Computed values

Task: estimate the HSE03 result for ZrTiN in No. 12.
Answer: density of states within about 0.4 eV of the Fermi level 0.556 states/eV per atom